Within r2SCAN+rVV10, against HSE06's band edges, the Ag_{Cd} defect in Mg2CdTeSe2 [Cmc21] is found to have an acceptor ionisation energy (EA − EV) of 1.15 eV, a classical barrier for nonradiative carrier capture of 1.53 eV and an acceptor-related emission peak energy of 1.36 eV.

P on S's site in RbZn3GaS5 [C2/c] was studied in r2SCAN, against HSE06's band edges, where its acceptor ionisation energy (EA − EV) equals 1.31 eV, its deepest defect energy level (above the VBM or below the CBM, whichever is closer) equals 1.31 eV and its classical barrier for nonradiative carrier capture equals 1.96 eV.